DFT results

At the r2SCAN level, an O atom (bonded to 2 In and 2 Ga at 1.89 to 2.23 Å) in amorphous phase of InGaZnO4 (270 K/ps quench) (defect-free, quenched sample 3) (remark: such values missed their lab check; a learned potential made the glass) shows a quadrupole coupling C_Q of ¹⁷O of -2.00 MHz and a field-gradient asymmetry η of 0.81.